Calculated properties

Zn2STe(11-20) surface (space group R3m), 4.0 Å thick film by HSE06@PBE => calculated band-gap energy 3.6 eV [expt.: bulk ZnS0.5Te0.5 (alloy): band gap 2.36 eV]
SnRuVTi (space group F-43m) by PBEsol => calculated band-gap energy 0.0 eV
Pt3CoW2Ti2Si8 (space group C2/m) by PBEsol => calculated band-gap energy 0.0 eV
Ta2PtTe6 (space group C2/m) by HSE06 => calculated band-gap energy 0.0 eV
Pd3S2(10-11) surface (space group R32), 13.1 Å thick film by optB88-vdW => calculated band-gap energy 0.0 eV
Sn4Rh3 (space group R-3m) by vdW-DF-C09 => calculated band-gap energy 0.0 eV
PtCo4Ir3(110) surface (space group P4mm), 7.5 Å thick film by HSE06 => calculated band-gap energy 0.0 eV
Sn2SrAs2(11-20) surface (space group R-3m), 8.4 Å thick film by HSE06 => calculated band-gap energy 0.6 eV
CoLaBC(100) surface (space group P4/nmm), 9.3 Å thick film by PBEsol+DMFT => calculated band-gap energy 0.0 eV
Pb8Te (space group I4/mmm), (001) surface, 10.0 Å film by HSE06 => calculated band-gap energy 0.0 eV
MnTlSbI6(11-20) surface (space group P312), 11.3 Å thick film by HSE06 => calculated band-gap energy 2.8 eV
half-Heusler NiTiGe by HSE06 => calculated band-gap energy 0.9 eV
MoCa2O5(100) surface (space group C2), 12.9 Å thick film by HSE06 => calculated band-gap energy 4.2 eV
TiVO4 (space group Imm2), (010) surface, 9.4 Å film by HSEsol => calculated band-gap energy 1.3 eV
PbTiCaO5 (space group P-1) by AM05 => calculated band-gap energy 1.2 eV
LiHSe (space group Ama2) by HSE06 => calculated band-gap energy 3.8 eV
CoY6Sb2 (space group P-62m) by SOGGA11 => calculated band-gap energy 0.0 eV
AuAgLa3 (space group Cmcm) by r²SCAN => calculated band-gap energy 0.0 eV
Zr5Se7O (space group R3m) by r²SCAN => calculated band-gap energy 0.0 eV
ZnCaAsH(11-20) surface (space group R-3m), 10.2 Å thick film by HSE06 => calculated band-gap energy 1.8 eV
In3Pd2Ca2 (space group C2/m) by MGGAC => calculated band-gap energy 0.0 eV
Hg3ZnCd2S5Te (space group P1) by HSE06 => calculated band-gap energy 1.2 eV
In2PdSc(110) surface (space group C2/m), 6.7 Å thick film by HSE06 => calculated band-gap energy 0.0 eV
SnRh3(111) surface (space group Pm-3m), 4.5 Å thick film by PBEsol => calculated band-gap energy 0.0 eV
LuO2(010) surface (space group C2/m), 7.1 Å thick film by PBEsol => calculated band-gap energy 2.6 eV
marcasite-type RuN2(100) surface, 4.1 Å thick film by HSEsol+SOC => calculated band-gap energy 0.0 eV
VWSn (space group I4/mmm), (101) surface, 9.4 Å film by HISS => calculated band-gap energy 0.0 eV
CaPd2GeSi (space group I4mm), (100) surface, 6.3 Å film by HSEsol+SOC => calculated band-gap energy 0.0 eV
Ti2Pt3 (space group Cmcm), (001) surface, 4.6 Å film by r2SCAN+SOC => calculated band-gap energy 0.0 eV
Ge3Si2C(11-20) surface (space group P3m1), 3.7 Å thick film by HSE06 => calculated band-gap energy 1.1 eV
PdSe2, thin film exposing the (11-20) face, t ≈ 8 Å, outermost Pd atoms replaced with Sn by HSE06 => calculated band-gap energy 0.0 eV
ZnCaSrAs2(100) surface (space group Cmc2_1), 8.5 Å thick film by HSE06 => calculated band-gap energy 1.1 eV